hexagonal Ni3Si2Zr (P6/mmm, #191)
functional: DFT-PBEsol
density: 7.019 g/cm³
mean distance to the nearest neighbour: 2.395 Å
lattice constant a: 4.946 Å
lattice constant c: 3.613 Å
mean distance from the Ni site to its 8 nearest neighbours: 2.388 Å

hexagonal Ga3Ir2NiTi3 (P-62m, #189)
functional: DFT-r2SCAN
density: 10.10 g/cm³
mean distance to the nearest neighbour: 2.552 Å
lattice constant a: 7.098 Å
lattice constant c: 3.000 Å
mean distance from the Ga site to its 2 nearest neighbours: 2.430 Å

cubic TaZn7 (Fm-3m, #225)
functional: DFT-r2SCAN
density: 8.966 g/cm³
mean distance to the nearest neighbour: 2.755 Å
lattice constant a: 7.792 Å
mean distance from the Ta site to its 12 nearest neighbours: 2.755 Å

MgCd2Hg2Se5 (R3m)
functional: DFT-r2SCAN
density: 6.068 g/cm³
mean distance to the nearest neighbour: 2.637 Å
lattice constant a: 4.331 Å
lattice constant c: 52.82 Å
mean distance from the Se site to its 4 nearest neighbours: 2.649 Å

monoclinic Al2Ba2Ga2SSe7 (Cm, #8)
functional: DFT-r2SCAN
density: 4.322 g/cm³
mean distance to the nearest neighbour: 2.513 Å
lattice constant a: 11.44 Å
lattice constant b: 11.42 Å
lattice constant c: 6.195 Å
β of the conventional cell: 90.48 °

orthorhombic CuPtTiW (Pmmm, #47)
functional: DFT-r2SCAN
density: 14.08 g/cm³
mean distance to the nearest neighbour: 2.702 Å
lattice constant a: 3.762 Å
lattice constant b: 3.880 Å
lattice constant c: 3.962 Å
mean distance from the W site to its 12 nearest neighbours: 2.736 Å

orthorhombic ordered Si0.5Ge0.5 (I212121, #24)
functional: DFT-r2SCAN
density: 3.918 g/cm³
mean distance to the nearest neighbour: 2.382 Å
lattice constant a: 5.548 Å
lattice constant b: 5.548 Å
lattice constant c: 11.10 Å
mean distance from the Ge site to its 2 nearest neighbours: 2.402 Å

Be2CdZnTe2Se2 (Pmm2)
functional: DFT-r2SCAN
density: 5.260 g/cm³
mean distance to the nearest neighbour: 2.416 Å
lattice constant a: 4.069 Å
lattice constant b: 8.070 Å
lattice constant c: 5.855 Å
mean distance from the Be site to its 4 nearest neighbours: 2.393 Å

triclinic Ga4SSeTe4 (P1, #1)
functional: DFT-r2SCAN
density: 5.007 g/cm³
mean distance to the nearest neighbour: 2.436 Å
lattice constant a: 7.048 Å
lattice constant b: 7.097 Å
lattice constant c: 7.962 Å
mean distance from Se to its 2 nearest neighbours: 2.352 Å

CuAu-ordered InGaSb2 (P-4m2), 1 + 1 superlattice
functional: DFT-r2SCAN
density: 5.560 g/cm³
mean distance to the nearest neighbour: 2.718 Å
lattice constant a: 4.483 Å
lattice constant c: 6.363 Å
mean distance from In to its 4 nearest neighbours: 2.813 Å
mean distance from Ga to its 4 nearest neighbours: 2.686 Å

tetragonal CaLiMg (I4mm, #107)
functional: DFT-r2SCAN
density: 1.427 g/cm³
mean distance to the nearest neighbour: 3.164 Å
lattice constant a: 3.785 Å
lattice constant c: 11.59 Å
mean distance from the Li site to its 12 nearest neighbours: 3.405 Å

monoclinic Cd2Pb4S3Se3 (C2, #5)
functional: DFT-r2SCAN
density: 7.405 g/cm³
mean distance to the nearest neighbour: 2.852 Å
lattice constant a: 7.286 Å
lattice constant b: 12.54 Å
lattice constant c: 7.285 Å
β of the conventional cell: 110.8 °